DFT results

Formula	Symmetry	Case	Method	Bond length d of the most stretched Ta–Ta pair at a shear strain of 0% [angstrom]	Bond length d of the most stretched Ta–Ta pair at a shear strain of 1.4% [angstrom]	Bond length d of the most stretched Ta–Ta pair at a shear strain of 3.5% [angstrom]	Bond length d of the most stretched Ta–Ta pair at a shear strain of 7% [angstrom]	Bond length d of the most stretched Ta–Ta pair at a shear strain of 10.5% [angstrom]	Bond length d of the most stretched Ta–Ta pair at a shear strain of 14% [angstrom]
Ta	Im-3m	under a constant hydrostatic pressure of 4 GPa, in shear on (112) along [-1-11], other stresses relaxed, stress and strain counted from the hydrostatic state	DFT-r2SCAN	3.282	3.306	3.343	3.403	3.465	3.518